Calculated properties

rhombohedral Ga3STe4Y8 in R-3m | r2SCAN+rVV10 | electrons per atom (filled shells, Y 4d): 2.0 | band centre from the Fermi level (filled shells, Y 4d): -2.50 eV | electrons per atom (filled shells, Ga 4s): 1.2 | band centre from the Fermi level (filled shells, Ga 4s): -5.94 eV | electrons per atom (filled shells, Ga 4p): 2.5 | band centre from the Fermi level (filled shells, Ga 4p): -1.07 eV
tetragonal GaMnMoO6 in P4_2nm | r2SCAN+U shifted to the HSE06 gap | refractive index at 589 nm (across c): 3.18 | refractive index at 589 nm (along c): 3.43
trigonal Br12Mo2W in P-31m | HSE06 | calculated least direct gap: 1.29 eV
tetragonal Au8Ir in I4/mmm, recoil-free γ-ray resonance absorption by iridium-193 | r2SCAN | isomer shift against Ir metal (Ir): -2.18 mm/s